Simulation summary

formula  space group  system  experiment  method  electron affinity [eV]
hexagonal diamond Si  P63/mmc  (0001) surface, 6.4 Å film, hydrogen-capped  -  WC  3.61
hexagonal gallium monotelluride  -  isolated sheet, 3 layers  -  LDA  4.35
ZnAlInO₄(11-20) surface  R3m  4.9 Å film  -  HSEsol  4.05
In₃P₂Sb(010) surface  Imm2  12.9 Å film  -  HSE06  3.84
AlGaN₂(010) surface  Cm  7.9 Å film  -  PBE+D3  3.47
magnesium monoxide (MgO)  Fm-3m  (110) face, 4.5 Å film  MgO (Fm-3m): electron affinity 1 eV  RPBE+D3  2.93
AlGa₂N₃(11-20) surface  P3m1  7.9 Å film  -  PBE0@PBE  3.19
2H beta-gallium monoselenide  -  isolated sheet, 2 layers  GaSe (phase not stated): electron affinity 3.35 eV  HSE06@PBE  3.64
BiCuSeO  P4/nmm  (100) surface, 7.9 Å film  -  r²SCAN  3.71
WIn₂O₆(001) surface  P4₂/mnm  4.8 Å film  -  r²SCAN  3.82
β-Cu2P2O7  C2/m  (110) surface, 10.4 Å film  -  r²SCAN  6.25
CsCl-type rubidium bromide(110) surface  -  8.6 Å film  -  LDA  1.79
bismuth vanadium tetraoxide (BiVO₄)  P4/nbm  (100) face, 5.6 Å film  -  r²SCAN+rVV10  5.01
Zn₄ScNaN₄(100) surface  P2/m  5.8 Å film  -  GGA-PBE  2.23
hexagonal indium mononitride(10-10) surface  -  12.3 Å film  InN (P63mc): electron affinity 5.8 eV (approximate value)  r²SCAN  4.87
BAlN₂(100) surface  Pmn2₁  7.1 Å film  -  GGA-PBEsol  2.39